Computed values

At the r²SCAN level, an Au4 Ti1(3 0 1) slab (I4/m, no. 87) shows a surface energy of 1.32 J/m².
At the r2SCAN+U+rVV10 level, an O8 Sn1 Ti3(0 2 1) slab (P2, no. 3) shows a surface energy of 1.54 J/m².
According to r2SCAN+rVV10, the (011) surface of BaSrMgAs2 (Cmc21) has a surface energy of 0.82 J/m².
At the r²SCAN level, the (111) surface of Sc6Ni2Pd (Immm) (no spin) shows a surface energy of 1.45 J/m².
According to r²SCAN, a Pt2 Sb3 Sn1(1 0 1) slab (Pm, no. 6) has a surface energy of 0.98 J/m².
According to r²SCAN, an Ag3 Te4 Zr1(2 1 1) slab (P-43m, no. 215) has a surface energy of 0.39 J/m².
According to r²SCAN, an As3 Be2 P1 Si2(1 1 0) slab (C2, no. 5) has a surface energy of 1.13 J/m².
At the r²SCAN level, the (0001) surface of Ti3Si (P63/mmc) shows a surface energy of 2.07 J/m².
According to r²SCAN, a C5 Ti8(01-12) slab (R-3m, no. 166) has a surface energy of 2.08 J/m².
At the r²SCAN level, the (100) surface of Hf3Zr2Ni2 (C2/m) (no spin) shows a surface energy of 2.04 J/m².
At the r²SCAN level, a Cu3 O12 Sn4 Sr1(1 1 0) slab (Im-3, no. 204) shows a surface energy of 1.54 J/m².
According to r²SCAN, the (0001) face of BaZnO2 (barium zincate) (P3121, no. 152) has a surface energy of 0.92 J/m².
At the r²SCAN level, a Bi4 O11 Ta2(0 1 0) slab (P-1, no. 2) shows a surface energy of 0.59 J/m².
According to r2SCAN+rVV10, an I2 Se1 Tl4(1 0 0) slab (Pbam, no. 55) has a surface energy of 0.24 J/m².
At the r²SCAN level, the (310) surface of FeRh6B3 (Cmc21) shows a surface energy of 2.25 J/m².
According to r²SCAN, a Ba2 Br2 O1(1 0 0) slab (Ibam, no. 72) has a surface energy of 0.34 J/m².
According to r²SCAN, a S4 Si1 Sr3(0 0 1) slab (Pmmm, no. 47) has a surface energy of 0.01 J/m².
At the r²SCAN level, a Ge5 Mn12(1 1 2) slab (I4/m, no. 87) shows a surface energy of 1.38 J/m².
According to r²SCAN, a Li1 Ru2 W1(2 1 0) slab (Fm-3m, no. 225) has a surface energy of 2.79 J/m².
According to r²SCAN, the (1 1 1) face of Mn3Si (trimanganese silicide) (Fm-3m, no. 225) has a surface energy of 1.74 J/m².
According to r²SCAN, a B1 O3 P1 Sr3(0001) slab (P63/mmc, no. 194) (remark: may be polar) has a surface energy of 0.93 J/m².
At the r²SCAN level, the (150) surface of ZrTiZnN (Cmcm) shows a surface energy of 1.71 J/m².
At the r2SCAN+rVV10 level, the (0001) surface of Rb2Pb(SeO3)2 (R-3m) shows a surface energy of 0.30 J/m².
According to r²SCAN, the (0001) face of Sc2C (discandium carbide) (P-3m1, no. 164) has a surface energy of 0.97 J/m².
At the r2SCAN+rVV10 level, the (11-26) surface of BaZn(CO3)2 (R3) shows a surface energy of 0.69 J/m².
At the r²SCAN level, a Ga5 Ni1 Sc1(1 1 2) slab (P4/mmm, no. 123) (nonmagnetic calculation) shows a surface energy of 0.96 J/m².
At the r²SCAN level, a Cd2 Mn1 Te3(1 0 0) slab (I-4m2, no. 119) shows a surface energy of 0.32 J/m².
According to r²SCAN, an Ag1 Al1 Ge1 Te4(1 0 1) slab (I-4, no. 82) (remark: may be polar) has a surface energy of 0.43 J/m².
According to r²SCAN, a Ba2 Hf1 O6 Ti1(1 1 0) slab (P4mm, no. 99) has a surface energy of 1.18 J/m².
At the r²SCAN level, an ilmenite-type silver antimonate(0001) slab shows a surface energy of 0.29 J/m².
According to r²SCAN, an In1 Mg3 N1(1 1 1) slab (Pm-3m, no. 221) has a surface energy of 1.03 J/m².
According to r2SCAN+rVV10, a Cl3 Ge1 Li1(01-12) slab (R3c, no. 161) has a surface energy of 0.18 J/m².